SevenNet-l3i5 (machine-learned potential) predicts that BAl3P2As2 (#25) has a modulus of rigidity (Hill average) of 42.42 GPa, a Young's modulus (Voigt–Reuss–Hill average) of 107.3 GPa, a Poisson's ratio ν_H in the Hill approximation of 0.265, an empirical-model Hv of 6.406 GPa, a v_L (polycrystal) of 6.372 km/s and a polycrystalline shear wave velocity of 3.606 km/s.
PBE+D3(BJ) predicts that Sb4SeTe5 (R-3m) has a modulus of rigidity (Hill average) of 25.90 GPa, a Young's modulus (Voigt–Reuss–Hill average) of 63.94 GPa, an elastic stiffness coefficient c11 of 84.25 GPa, an elastic stiffness coefficient c12 of 19.91 GPa, an elastic stiffness coefficient c13 of 27.21 GPa and an elastic stiffness coefficient c33 of 50.96 GPa.
GFN1-xTB (tight binding) predicts that PbSi5N8 (#6) has a modulus of rigidity (Hill average) of 62.60 GPa, a Young's modulus (Voigt–Reuss–Hill average) of 164.2 GPa, a Poisson's ratio ν_H in the Hill approximation of 0.311, a v_L (polycrystal) of 7.191 km/s and a polycrystalline shear wave velocity of 3.765 km/s.
MACE-MPA-0 (machine-learned potential) predicts that ScLuAl2O6 (#164) has a modulus of rigidity (Hill average) of 97.77 GPa, a Young's modulus (Voigt–Reuss–Hill average) of 249.0 GPa, an elastic stiffness coefficient c11 of 289.8 GPa, an elastic stiffness coefficient c12 of 128.8 GPa, an elastic stiffness coefficient c13 of 136.0 GPa and an elastic stiffness coefficient c33 of 268.1 GPa.